{"formula": "a-SiO₂ with a surface OH coverage of 4.1 per nm²", "case": "MoO2Cl2 adsorbed on a full inhibitor layer of aniline (bound by aniline + OH* → C6H6N* + H2O; 3.4 per nm²), less one molecule per cell,, 1.45 nm² supercell", "xc": "transition-state theory on optB88-vdW//r2SCAN+rVV10", "remark": "not checked against measurements; one patch of a glass that a learned potential made; the slab has a lower form; with estimated vibrations", "Arrhenius activation energy of molecular desorption at 400 °C [eV]": 0.67, "base-10 logarithm of the rate constant for desorption of the intact molecule in s⁻¹ at 250 °C": 10.8, "base-10 logarithm of the rate constant for desorption of the intact molecule in s⁻¹ at 400 °C": 12.3, "base-10 logarithm of the rate constant for desorption of the intact molecule in s⁻¹ at 550 °C": 13.2}
{"formula": "clean, unfunctionalized surface of amorphous HfO₂", "case": "tetrakis(dimethylamido)hafnium adsorbed, 1.19 nm² supercell", "xc": "transition-state theory on HSE06-D3(BJ)//r2SCAN+rVV10", "remark": "not checked against measurements; one patch of a glass that a learned potential made; the adsorbed molecule has a nearly broken bond", "Arrhenius activation energy of molecular desorption at 250 °C [eV]": 3.90, "base-10 logarithm of the rate constant for desorption of the intact molecule in s⁻¹ at 150 °C": -23.1, "base-10 logarithm of the rate constant for desorption of the intact molecule in s⁻¹ at 250 °C": -14.2, "base-10 logarithm of the rate constant for desorption of the intact molecule in s⁻¹ at 350 °C": -8.2, "base-10 logarithm of the rate constant for desorption of the intact molecule in s⁻¹ at 450 °C": -3.9}
{"formula": "Ru(0001) (clean surface)", "case": "tetrakis(dimethylamido)hafnium adsorbed on a full inhibitor layer of methanesulfonic acid (bound by MeSO3H → CH3SO3* + ½ H2; 5.7 per nm²), less one molecule per cell,, 1.57 nm² supercell", "xc": "transition-state theory on r2SCAN+rVV10", "remark": "not checked against measurements; the inhibitors move aside, over an unknown barrier; with estimated vibrations", "Arrhenius activation energy of molecular desorption at 250 °C [eV]": 1.46, "log10 of the prefactor of molecular desorption in s⁻¹ at 250 °C": 23.6, "base-10 logarithm of the rate constant for desorption of the intact molecule in s⁻¹ at 150 °C": 6.2, "base-10 logarithm of the rate constant for desorption of the intact molecule in s⁻¹ at 250 °C": 9.5, "base-10 logarithm of the rate constant for desorption of the intact molecule in s⁻¹ at 350 °C": 11.8}
{"formula": "amorphous Si₃N₄ film surface with NH₂ and NH site densities of 4.3 and 4.3 nm⁻², respectively", "case": "MoCl5 adsorbed on a full inhibitor layer of trichloro(propyl)silane (bound by Si(nPr)Cl3 + H* → SiC3H7Cl2* + HCl; 2.6 per nm²), 1.16 nm² supercell", "xc": "transition-state theory on rev-vdW-DF2//r2SCAN+rVV10", "remark": "not checked against measurements; one patch of a glass that a learned potential made; the slab has a lower form; with estimated vibrations", "Arrhenius activation energy of molecular desorption at 400 °C [eV]": 0.53, "base-10 logarithm of the rate constant for desorption of the intact molecule in s⁻¹ at 250 °C": 11.4, "base-10 logarithm of the rate constant for desorption of the intact molecule in s⁻¹ at 400 °C": 12.6}